Mn3FeAl2B4 (space group Cm) was studied in DFT (PBEsol), where its mean interatomic distance between manganese and its 6 nearest neighbouring atoms equals 2.131 Å and its mean interatomic distance between iron and its 6 nearest neighbouring atoms equals 2.130 Å. Within DFT (PBEsol), MnFe3Sn2F12 (space group C2) is found to have a mean interatomic distance between manganese and its 6 nearest neighbouring atoms of 2.112 Å and a mean interatomic distance between iron and its 6 nearest neighbouring atoms of 2.067 Å. Mg3Mn2SnBr18 (space group P-1) was studied in DFT (r2SCAN), where its mean interatomic distance between manganese and its 6 nearest neighbouring atoms equals 2.477 Å.